Simulation summary

- alpha-quartz silica, $\mathrm{Ga_{Si}}$-$\mathrm{N_{O}}$, global-minimum configuration found for each charge state: HSE06 (remark: the supercell may bias an open shell's anisotropy; not checked against measurements) lowest principal value of the elastic dipole (positive if it expands the crystal) (charge 0) -0.2 eV, middle principal value of the elastic dipole (positive if it expands the crystal) (charge 0) 2.2 eV, highest principal value of the elastic dipole (positive if it expands the crystal) (charge 0) 7.0 eV
- Ta_3 cluster on TiN(111) with F at 100% of the next-layer N sites, best structure found, including reacted configurations: r2SCAN+rVV10 (remark: this method missed its lab check; it reacts with the surface, and a lower structure may well be missing; an idealized termination) binding energy per atom against isolated adatoms (positive if bound) 1.70 eV, energy per atom relative to the bulk metal 2.54 eV, binding energy per atom against free atoms (positive if bound) 5.77 eV